First-principles data

- Pt(cyclo[CH2CH2CHCHCH2CHCHCH]) adsorbed on Si-terminated PtSi(011) (axes b < a < c): RPBE//rev-vdW-DF2 (remark: the same calculation in rev-vdW-DF2 missed its lab check) E_f [reference phases: Pt(s), CH4(g), H2(g)] 8.75 eV
- N_O in amorphous Ga-Zn oxide (Ga:Zn = 5:1), O position with first-shell Ga at 1.83, 1.86, 1.93 Å in the undefected host, EF at the CB minimum, (1/2)N2 and (1/2)O2 as energy references: HISS (remark: a learned potential made the glass; not checked against measurements, and a related check on crystals missed; one site in one model) formation energy of the defect in the +1 charge state 6.70 eV
- adsorbed N atom on NH-precovered Mo(110), NH precoverage 7.1 × 10¹⁴ cm⁻², surface cell area 1.12 nm²: r2SCAN+rVV10//rev-vdW-DF2 (remark: the same calculation in rev-vdW-DF2 missed its lab check on clean surfaces; the layer has a lower arrangement that the search missed; the search may have missed a lower arrangement of the layer) E_f (vs. NH3(g), H2(g)) -0.75 eV, ΔE_ads relative to the clean surface (positive = weaker adsorption) 0.20 eV
- CCHCHCC on Al/Ir-terminated IrAl(110): rev-vdW-DF2 (remark: this method missed its lab check) E_f (vs. CH4(g), H2(g)) 6.95 eV
- oxygen vacancy (V_O) in the vicinity of the Al2O3/Si(001) interface, 4.3 Å into the amorphous Al2O3 from interface 1, the upper (001) face of Si against Al2O3, at a site bonded to 3 Al, Fermi level at the VBM of Si, against O2 molecules: HISS (remark: one site in one model; not checked against measurements) formation energy, charge state 0 6.95 eV
- c-[CH(SiCl2)CHCHCHCH] adsorbed on NbSi2(10-12) with Si termination: r2SCAN+rVV10//rev-vdW-DF2 (remark: the same calculation in rev-vdW-DF2 missed its lab check) energy of formation from HCl(g), SiH4(g), CH4(g) and H2(g) 3.21 eV
- Al(CH3) adsorbate on RuAl(100), Al-terminated: r2SCAN+rVV10//rev-vdW-DF2 (remark: the same calculation in rev-vdW-DF2 missed its lab check) E_f [reference phases: Al(s), CH4(g), H2(g)] 1.31 eV
- SiHF2 on Co/Si-terminated CoSi(100): rev-vdW-DF2 (remark: this method missed its lab check) formation energy taking HF(g), SiH4(g) and H2(g) as reference states -3.66 eV